Ir-Ag compound IrAg₇ [Fm3̄m], +1.5% biaxial strain in the (001) plane; DFT-HSE06; density of states N(E) averaged over approximately E_F ± 0.2 eV 0.304 states/eV per atom; total energy per atom referenced to zero strain 1.877 meV atom⁻¹; ⟨σ_∥⟩ (tension positive) 1.182 GPa
V-Pd compound V₅Pd [Cmmm]; DFT-HSE06; density of states N(E) averaged over approximately E_F ± 0.2 eV 0.600 states/eV per atom; shear modulus (VRH average) 76.70 GPa; modulus of elasticity (Hill average) 205.2 GPa; ν_VRH 0.338; speed of sound (longitudinal, polycrystalline) 6.441 km/s; transverse acoustic velocity v_T in polycrystalline form 3.189 km/s
Sr-Mg-In-Zn compound SrMg₂InZn [I4mm], on the lattice of SrMg2InSn; DFT-HSE06; density of states N(E) averaged over approximately E_F ± 0.2 eV 0.531 states/eV per atom
CrAg3S4 [P-43m]; PBEsol+SOC; density of states N(E) averaged over approximately E_F ± 0.2 eV 0.515 states/eV per atom; largest atomic spin magnetic moment 1.366 μB; magnitude of the largest atomic orbital magnetic moment 0.027 μB
Ta-Cr compound Ta₃Cr [P4/mmm], -2% biaxial strain in the (100) plane; DFT-PBEsol; density of states N(E) averaged over approximately E_F ± 0.2 eV 1.148 states/eV per atom; average electron speed at the Fermi level 4.765 10⁵ m/s; total energy per atom referenced to zero strain 10.91 meV atom⁻¹; ⟨σ_∥⟩ (tension positive) -5.691 GPa
nickel indium telluride Ni₅InTe [P4/mmm]; optB86b-vdW; density of states N(E) averaged over approximately E_F ± 0.2 eV 0.601 states/eV per atom
palladium gold nitride PdAu₃N [Pm3̄m]; DFT-HSE06; density of states N(E) averaged over approximately E_F ± 0.2 eV 0.047 states/eV per atom; shear modulus (VRH average) 38.95 GPa; modulus of elasticity (Hill average) 107.5 GPa; elastic constant C11 226.0 GPa; elastic constant C12 112.2 GPa; elastic constant C44 30.08 GPa
Zr2Se [P63/mmc]; vdW-DF3-opt1; density of states N(E) averaged over approximately E_F ± 0.2 eV 0.521 states/eV per atom